barium orthotitanate(001) surface (I4/mmm, #139), 13.5 Å slab by PBE → surface energy 0.34 J/m²
Sb3GaSe4Te2 (Cm, #8), isolated sheet, 2-layer slab by PBE+D3(BJ) (remark: doubtful) → electron affinity 4.22 eV
CaPbF4 (P21/m, #11) by PET-MAD-S 1.6 (machine-learned potential) (remark: without LO-TO splitting) → highest zone-center phonon frequency 373 cm⁻¹
MgCdIn4O8 (F-43m, #216) by SevenNet-l3i5 (machine-learned potential) → shear modulus (Hill average) 49.34 GPa, Young's modulus (Hill average) 131.9 GPa, elastic constant C11 181.8 GPa, elastic constant C12 110.8 GPa, elastic constant C44 61.53 GPa